Ta3Cu [No. 65] by DFT (LDA) -> density of states N(E) averaged over approximately E_F ± 0.2 eV 0.777 states/eV per atom, ⟨v_F⟩ 4.422 10⁵ m/s
HfPt2 [No. 139] by PET-MAD-S 1.6 (machine-learned potential) -> heat of formation -1.1 eV atom⁻¹
YRuSi [No. 129] by revTPSS -> density of states N(E) averaged over approximately E_F ± 0.2 eV 0.630 states/eV per atom
Li2ZnBrCl3 [No. 8] by DFT-PBEsol -> electron effective mass 0.41 m₀